Computed values

pristine monoclinic HfO2(001), surface Hf atom (bonded to 4 O, and to 3 F of the adsorbate; 0.8 Å below the adsorbate-free surface's top heavy atom) beside reacted MoF6 (split into F4Mo (on Hf and O) and 2 × F (on Hf)), surface concentration Γ = 0.95 nm⁻² / r²SCAN+rVV10 (remark: the surface is metastable, as it has a lower form; other products may be lower) / length of the shortest hafnium–oxygen bond: 1.93 Å / largest bond length d(Hf–O): 2.21 Å / shortest surface–adsorbate Hf–F distance: 2.06 Å / maximum bond length r_max(Hf–F_ads): 2.39 Å